Computed values

* cubic RuMoVTi (No. 216): SG4 V/N 14.1 Å3/atom
* LiHfRhSn (F-43m): PBEsol+DMFT long-time d-shell moment in the paramagnet (maximum over sites) 0.014 μB, largest instantaneous d-electron local moment 1.185 μB
* rhombohedral MgCN₂ (No. 166), +3% uniaxial deformation along [0001], cell otherwise fixed: LDA ΔE vs. the undeformed cell 11.92 meV per atom, uniaxial stress (tension positive) 11.85 GPa
* FeGe2 (P42/mnm): r2SCAN formation energy from the elements 0.17 eV atom⁻¹
* orthorhombic PdZrTiMg (No. 35): r2SCAN near-Fermi-level density of states (DOS, window half-width ≈ 0.4 eV) 0.654 states/eV per atom, highest phonon frequency at q = 0 for the cell used in the calculation 267.5 cm^-1
* cubic Cr₃Ge (No. 223), biaxial ε∥ = -1.5%, (111) plane: r2SCAN lowest ω_opt(Γ) (< 0 if imaginary) 164.4 cm^-1
* Zr2Pt (Immm): PBEsol compression modulus 151 GPa
* Cu2HgSnSe3Te (Cm), -1.5% biaxial strain in the (010) plane: PET-OMAD-S (machine-learned potential) V/N 25.0 Å3/atom
* tetragonal AgNi₃Co₂ (No. 123), biaxial ε∥ = +0.75%, (001) plane: PBEsol calculated energy band gap 0.00 eV
* orthorhombic WTi₅ (No. 65): OFR2 (remark: doubtful: it includes the strain energy of another functional's geometry) formation energy from the elements 0.04 eV atom⁻¹
* cubic CuRuZrSc (No. 216): AM05 (remark: doubtful) mean Fermi speed 4.102 10⁵ m/s
* orthorhombic SiGe (No. 45): LDA V/N 18.8 Å3/atom
* Cu2Ag2SnSb (P4mm): OFR2 near-Fermi-level density of states (DOS, window half-width ≈ 0.2 eV) 0.303 states/eV per atom
* rhombohedral SrRaBr₄ (No. 166), biaxial ε∥ = +3%, (0001) plane: r2SCAN unit-cell parameter a 5.597 angstrom, c-axis length 25.48 angstrom, density ρ 4.564 g/cm3, mean nearest-neighbor separation 3.235 angstrom, minimum first-shell distance around Br 3.112 angstrom, distance from Br to its farthest first-shell neighbor 3.936 angstrom
* Cd2Al2Se3Te2 (P-3m1), on the lattice of Mg2Al2Se3Te2: DD-r2SCANH calculated energy band gap 2.03 eV
* orthorhombic Al₅AsSb₄ (No. 44), at a pressure of 2 GPa: HSE06 calculated Eg^dir 1.516 eV
* cubic GaTlFr₂Cl₆ (No. 225): r2SCAN+SOC V/N 32.0 Å3/atom
* LaRh2B2O (I4/mmm): HSE06 c33 329.9 GPa, c44 97.91 GPa, VRH Poisson's ratio 0.287, polycrystalline longitudinal sound velocity 6.409 km/s, polycrystalline shear wave velocity 3.502 km/s, Debye temperature from elastic constants 501.4 K
* tetragonal CuAg₄ (No. 139): PET-OMat-S (machine-learned potential) V/N 16.6 Å3/atom
* orthorhombic AlWO₄ (No. 65), +3.6% biaxial (010) strain at constant perpendicular cell length: r2SCAN (remark: without LO-TO splitting) highest optical phonon frequency at Γ 795 cm^-1
* MgSnP2O8 (C2/m): r2SCAN+rVV10 electron band mass 0.56 m0
* tetragonal GaLi₂LuS₄ (No. 82): r2SCAN+D4 (remark: without LO-TO splitting) highest optical phonon frequency at Γ 370 cm^-1
* trigonal Ca₂SrBaO₂S₂ (No. 156): PBEsol compression modulus 55 GPa
* tetragonal NiFe₂Mn (No. 139): PBEsol (remark: doubtful) polycrystalline longitudinal sound velocity 6.438 km/s, polycrystalline shear wave velocity 3.784 km/s, Debye temperature from elastic constants 567.2 K
* cubic Ir₇Co (No. 225): LDA (remark: doubtful) V/N 13.5 Å3/atom
* trigonal CuNiSb₂ (No. 164), biaxial ε∥ = +2%, (11-20) plane: PBEsol (remark: without LO-TO splitting) highest optical phonon frequency at Γ 217 cm^-1
* monoclinic AuAg₂RbS₂ (No. 12): PBEsol polycrystalline shear wave velocity 1.160 km/s, Debye temperature from elastic constants 127.2 K
* orthorhombic AlPtY₂ (No. 38): PET-MAD-S 1.6 (machine-learned potential) lowest ω_opt(Γ) (< 0 if imaginary) 88.18 cm^-1
* rhombohedral Ag₆Ca₃SrGe₂ (No. 160): r2SCAN V/N 22.6 Å3/atom
* cubic ZnTe, at a pressure of 4 GPa: DD-r2SCANH calculated Eg^dir 2.883 eV [experiment: ZnTe (F-43m) at ambient pressure: band gap 2.26 eV (bulk)]
* rhombohedral Ba₂SbBr (No. 166): AFQMC cohesive energy per atom 3.771 eV atom⁻¹
* monoclinic Ag₄SrBa₃P₂As₂ (No. 8): PET-OMat-S (machine-learned potential) V/N 26.9 Å3/atom